DFT results

S adsorbed on clean Al(110), coverage 13.3 nm⁻², 0.90 nm² slab cell | RPBE//r²SCAN+rVV10 (remark: a rebuilt layer, which a real surface needn't reach; r2SCAN+rVV10 missed its lab check on level shifts) | work function 4.50 eV | change in work function from the unmodified surface 0.47 eV
O-substituted TiN(100) (2.8 N per nm² replaced, starting from the bare surface), 0.71 nm² slab cell | RPBE//r²SCAN+rVV10 | work function 2.44 eV | change in work function from the unmodified surface -0.19 eV